First-principles data

crystal & space group & case & method & remark & result \\
\hline
TiZrPb2O6 & R3m, rhombohedral & Nb_{Ti}, at the chemical-potential limit giving the lowest formation energy, Δμ(Nb) = -4.46 eV, Δμ(Ti) = -5.26 eV (elemental references) & r2SCAN with HSE06 band edges & not checked against measurements & energy of formation for net charge +1 with the electron chemical potential at the VBM -2.32 eV; formation energy with the Fermi level at midgap -0.38 eV \\
Si(100)-(2×1), with one Cl on each dimer atom & - & etch step (*Si)GeCl3 → *SiCl + GeCl2(g) (GeCl2 leaving; once the site has reacted with 2 Cl2; Ge in place of the reacting Si atom), 1.18 nm² cell & RPBE//r2SCAN+rVV10 & not checked against measurements; includes the strain of a crowded layer & reaction energy excluding product desorption -1.73 eV \\
the gas-phase dissociative ionization e⁻ + Mo(CO)2(NH3) → Mo(CO)(NH3) + CO⁺ + 2 e⁻ & - & - & CCSD(T)//ωB97X-D3(BJ) & not checked against measurements; some of this molecule's thresholds have a large triples correction; a ground state's spin is unsure & minimum energy thermochemically required for the reaction at 0 K 15.93 eV \\
amorphous In-Ga-Zn oxide (In:Ga:Zn = 5:1:3) & - & In atom (bonded to 6 O; to 5 O without the defect; 2.72 Å from the defect) at interstitial H (charge -1; as a hydroxyl; nearest metals Zn at 2.4 Å, Zn at 2.4 Å, In at 2.7 Å, In at 2.7 Å and Ga at 2.7 Å) & DFT-r2SCAN & not checked against measurements; a learned potential made the glass; it may ionize in a larger cell; metals trap two of the electrons, and in HSE06 such forms are almost never as stable as charge +1; without the cell's charged background, about 0.2 eV higher per unit of positive charge; with the core hole its sign may differ & initial-state ΔBE(In 1s) vs. the In mean in the defect-free film 0.30 eV; In 1s binding energy shift without final-state effects, relative to the same atom in the absence of the defect 0.33 eV \\
N occupying the oxygen site in amorphous 2:1:1 In-Ga-Zn oxide & - & original O-site coordination: 1 Zn + 3 In at 1.97, 2.16, 2.18 and 2.26 Å, respectively & DFT-r2SCAN & a learned potential made the glass; not checked against measurements, and a related check on crystals missed; one site in one model & reaction energy Er for occupying the vacant O site from ½N2 (charge state going from 0 to -1, electron chemical potential at the CBM, negative if downhill) 0.49 eV; reaction energy Er for occupying the vacant O site from ½N2 (charge state going from +2 to -1, electron chemical potential at the CBM, negative if downhill) 1.07 eV \\
4H-SiC & P63mc & Ni on Si's site, 4H polytype, charge -2, spin 1, on the hexagonal site of Si, about C3v symmetry, nucleus: Ni with 4 C at 2.01 to 2.03 Å, part of the defect and with the most spin & DFT-HSE06 & transition-metal guests' couplings missed their lab check; much of the isotropic part may be the PAW potential's error; the orbital term is left out, and may be large & ⁶¹Ni principal hyperfine coupling constant of smallest magnitude 17.5 MHz; intermediate-magnitude principal value of the ⁶¹Ni hyperfine tensor 17.5 MHz; ⁶¹Ni A-tensor principal value of greatest magnitude 71.4 MHz; core spin-polarization part of the ⁶¹Ni Fermi contact interaction 69.4 MHz \\
amorphous In-Ga-Zn oxide (In:Ga:Zn = 5:1:6) & - & Zn atom (neighbours O at 1.91, 1.94 and 2.01 Å; H at 1.68 Å; nearest metal Zn at 2.91 Å; 1.68 Å from the defect) at interstitial H (charge -1; as H on metal; nearest metals Zn at 1.7 Å, In at 2.0 Å, In at 2.8 Å, In at 3.0 Å and Zn at 3.1 Å) & LAK ΔSCF on r2SCAN geometries & not checked against measurements; a learned potential made the glass; usually not the lowest form at this charge; without the cell's charged background, about 0.2 eV higher per unit of positive charge & XPS chemical shift ΔEb of the Zn 2p level relative to its mean in the defect-free film -0.10 eV \\
aqueous cleavage of the Sn-O bond of Sn(OH)3-OSn(OH)3 (a cluster model of SnO2) by oxalic acid & - & microsolvated by 3 additional H2O, etchant at 1 M, associative route (new group binds the metal first), not the lowest identified & r2SCAN-D4/SMD//B3LYP-D4 & this method missed its lab check; rough, as a constrained structure stands in for a saddle; the metal has fewer neighbors than in many solids, so may react far more easily than its film; the metal may hold too few waters; ωB97M-V's barriers on metals are below measured ones; forms with a further bridge, which can be much lower, were left out & Gibbs free energy barrier at 25 °C (largest rise from the reactants or any preceding minimum) 57.1 kJ mol⁻¹ \\
free-standing cubic (P-43m) HfO2(111) slab with 5 cation layers & - & at -4.5% biaxial strain, bare, held to its symmetry & one-shot HSE06 on r2SCAN+rVV10 orbitals and geometries & this method missed its lab check; keeps its phase only while its symmetry is held; the k-mesh can miss a band edge & ionisation energy I from bulk Ev at the surface with positive bound charge 8.64 eV; ionisation potential from the bulk valence band maximum at the negatively polarised face 8.26 eV \\
AlTi & P4/mmm, tetragonal & H bound to the Ti vacancy, H coordination: 3 Ti + 2 Al, incl. E_f of the Ti vacancy, μ_H from H2(g), μ_Ti from elemental Ti & r2SCAN+rVV10 on rescaled r2SCAN geometries & not checked against measurements; run without spin, though r2SCAN would give the crystal moments & E_sol (no ZPE) 1.76 eV; dissolution energy with r2SCAN zero-point correction 1.79 eV \\
GaN & - & Sc_{Ga}–Vac_{N}, μ_tot(q = 0) = 1 μB, μ_tot(q = -1) = 2 μB & HISS & the spin is unsure; such barriers missed their lab check, and real ones can be far lower & ΔEb for electron capture, q = 0 (classical, from potential energy curves along the configuration coordinate) 0.01 eV; electron capture barrier from Marcus theory (initial charge state 0) 0.01 eV \\
unsupported (-201) thin film of β-phase (C2/m) Ga2O3 with a thickness of 6 cation layers & - & hkl for a 12.2 × 3.0 × 5.8 Å cell, ε_biax = -2%, bare & r2SCAN+rVV10 & not checked against measurements & mean bond length of surface oxygen with 3 cation neighbours 1.87 Å; Bader partial charge averaged over surface oxygen atoms bridging 3 cations -1.26 e; mean bond length of surface oxygen with 4 cation neighbours 2.03 Å; Bader partial charge averaged over surface oxygen atoms bridging 4 cations -1.31 e \\
reaction Mo((CH3)3CN)2(HN(CH3)2)N* → Mo((CH3)3CN)2N* + HN(CH3)2* on Mo/N-terminated β-Mo2N(001) & - & - & RPBE//rev-vdW-DF2 & the program warned about an electronic state & ETS − EIS, with the adsorbed reactant as initial state 0.40 eV \\
amorphous indium gallium zinc oxide with an atomic ratio of In:Ga:Zn = 2:3:1 & - & O atom (bonded to 1 In and 2 Ga at 1.90 to 2.10 Å), undefected host, quenched structure no. 2 & r2SCAN with semicore states & such values missed their lab check; a learned potential made the glass & ¹⁷O C_Q 3.83 MHz \\
SiCl2 adsorbed on Ir(111)-(2×2)-O with 0.25 ML O in fcc hollows & - & not dissociated, surface concentration 0.98E14 cm-2 & vdW-DF2 & not checked against measurements; a bond of the surface opens & adsorption energy (negative if bound) -2.82 eV \\
InGaZnO4 in the amorphous phase & - & O atom (bonded to 2 In, 1 Ga and 1 Zn; 3.99 Å from the defect) at an O vacancy (charge 0; the missing O was bonded to 1 In, 1 Ga and 2 Zn; nearest metals Ga at 1.5 Å, Zn at 1.7 Å, In at 2.3 Å, Zn at 2.6 Å and Zn at 3.3 Å) & LAK on r2SCAN geometries & such values missed their lab check; a learned potential made the glass & ¹⁷O C_Q -2.36 MHz \\